DFT results

O interstitial in amorphous InGaZnO₄, where the defect of charge 0 is a peroxide species, first O coordinated to Ga at 1.91 Å and In at 2.13 Å, second to In at 2.19 and 2.33 Å
functional: r2SCAN
remark: a learned potential made the glass; not checked against measurements, and a related check on crystals missed; the RPA puts such levels lower in energy; one site in one model; includes a lasting rearrangement of the glass
charge-state transition level (0/2−) under the CBM: 0.82 eV